Calculated properties

r2SCAN meta-GGA predicts that a Zn atom (bonded to 3 O and 1 H; to 3 O without the defect; 1.68 Å from the defect) at two interstitial H from a split H2 (charge 0; as one H on metal and a hydroxyl; the metals nearest to either H are Zn at 1.7 Å, Zn at 1.7 Å, Zn at 2.3 Å, Ga at 2.4 Å and Ga at 2.6 Å) in low-density amorphous InGaZnO4 (5.53 g/cm³) (remark: not checked against measurements; a learned potential made the glass; with the core hole its sign may differ) has a ΔE_B(Zn 1s, initial state) with respect to the pristine-film Zn average of 0.04 eV and a Zn 1s binding energy shift in the initial-state approximation, relative to the same atom without the defect of -0.87 eV.

ωB97M-V/C-PCM//B3LYP-D4 gives the oxidation of the Si–Si bond in the silicon cluster model SiH2(SiH3)-SiH3 by HO2⁻ in aqueous solution (stepwise oxidation mechanism, 2 additional explicit waters, etchant concentration 1 mol/L) (remark: this method missed its lab check) a Gibbs free energy of the reactant complex relative to the separated reactants at 25 °C of 27.7 kJ mol⁻¹, a G(intermediate) − G(separated reactants) with the bond still intact at 25 °C of 16.4 kJ mol⁻¹, a G(TS2) − G(separated reactants) for Si–O bond making, Si–Si and O–O bond breaking and H transfer at 25 °C of 46.5 kJ mol⁻¹ and a Gibbs energy ΔG of the post-reactive complex relative to the reactants at infinite separation (25 °C) of -499.6 kJ mol⁻¹.